Simulation summary

CsThIr4Si4 [P4/mmm, #123] by r²SCAN -> incompressibility 79 GPa
BaLaAlTiO6 [Pmmm] by r²SCAN -> net spin moment 0.00 μ_B/atom
Li2Ir [P-3m1], face: (0 0 1) by r²SCAN, with faces that a learned potential relaxed and DFT didn't -> formation energy of a 5 nm nanoparticle from MLIP-relaxed slabs (no DFT relaxation) -0.031 eV per atom
HoPt [Pnma] by r²SCAN (remark: 4f moments left out) -> net spin moment 0.00 μ_B/atom
In2GaTe3 [P-3m1, #164] by r²SCAN+rVV10 -> crystallographic density Dx 5.55 g/cc, E_compound − E_competing phases 15 meV atom⁻¹, cohesive energy 3.06 eV per atom
TlBr2Cl [Pnna] by HSE -> computed lowest direct bandgap 2.26 eV, computed band gap including spin-orbit coupling 2.14 eV
(0 0 1) Ni3B surface [Pnma, #62], NM calculation by r²SCAN -> vacuum work function 5.06 eV
(3 1 1) ScRu3Al2 surface [Cmmm, #65] by r²SCAN (remark: on (311), next to Al, Ru and Sc) -> dissociation barrier of adsorbed N2 (r2SCAN) 1.30 eV, N2 dissociation TS energy (r2SCAN) -0.05 eV, r²SCAN co-adsorption energy of adjacent N2 fragments -1.51 eV
CaScAl3O7 [P21/c] by HSE -> computed lowest direct bandgap 6.25 eV, crystallographic density Dx 2.85 g/cc, E_compound − E_competing phases 41 meV atom⁻¹
(0001) Pd2OsTe6 surface [P-31m, #162] by RPBE (remark: on (0001), next to Te) -> RPBE activation energy for H2 dissociation from the gas phase 1.21 eV, ETS for H2 dissociation in RPBE 1.21 eV, DFT-RPBE energy of side-by-side H2 dissociation products 1.07 eV
LiNbO3-type FeGaO3 [R3c, #161] by r²SCAN+U -> crystallographic density Dx 5.81 g/cc, E_compound − E_competing phases 28 meV atom⁻¹ [experiment: FeGaO3 (orthorhombic, Pna21): density 5.53 g/cm³ (single crystal, X-ray density, Ga(2-x)Fe(x)O3 with x near 1, X-ray diffraction)]
La6MoO12 [R-3, #148] by r²SCAN -> shear modulus μ 54 GPa, Young's modulus 141 GPa
ZnTa2O6 [Pbcn], (100) surface by r²SCAN -> surface energy per unit area 1.03 J/m2
Ni2Ge [P4/nmm], (111) surface by r²SCAN (remark: on (111), next to Ni) -> r2SCAN H2O(g) dissociative chemisorption barrier 0.60 eV, dissociation barrier of adsorbed H2O (r2SCAN) 0.99 eV, H2O dissociation TS energy (r2SCAN) 0.6 eV
Cd2Cr3IrS8 [P4332] by r²SCAN -> incompressibility 95 GPa
Mn4Al7 [I4/mmm, #139] by r²SCAN -> V/N 14.4 Å^3/atom